At the r2SCAN+rVV10 level, a surface Al atom (bonded to F and 3 N; 1.7 Å below the adsorbate-free surface's top heavy atom; one of 2 alike) beside intact adsorbed HfCl4 on (0001)-oriented AlN with three-quarters of a monolayer of fluorine atoms, referenced to the topmost aluminum layer (adsorbate coverage of 1.00 per nm²) (remark: the slab has an unscreened polarization field; a bond of the surface opens) shows a bond length d(Al-F) of 1.65 angstrom, a length of the shortest aluminum–nitrogen bond of 1.91 angstrom and a d_max(Al–N) of 1.92 angstrom.